r2SCAN gives AlIr2Mn2 (110) (space group I4/mmm, #139) a surface energy γ of 2.19 J m⁻².